{"compound": "LuAg", "space_group": "Pm-3m", "method": "r²SCAN", "volume [Å³/atom]": 22.1}